According to DFT (PBEsol), rhombohedral GeBi2Se2Te2 (space group No. 166) (P = 6 GPa) (remark: doubtful) has a DOS near EF (about ±0.2 eV) of 0.389 states/eV per atom.
According to LDA+SOC, Sc4CoAg3 (space group P4/mmm) has a DOS near EF (about ±0.2 eV) of 0.921 states/eV per atom and a highest spin moment of any atom of 0.001 Bohr magnetons.
According to HSE06+D3(BJ), 6R-tantalum diselenide (space group No. 160) (P = 4.5 GPa) has a DOS near EF (about ±0.2 eV) of 0.402 states/eV per atom.
According to DFT (r2SCAN), Fe2Pt5Zn (space group I4/mmm) (on the lattice of Fe2Ni5Zn) has a DOS near EF (about ±0.2 eV) of 0.560 states/eV per atom, a near-EF spin polarization of 15.64 % and a highest spin moment of any atom of 2.703 Bohr magnetons.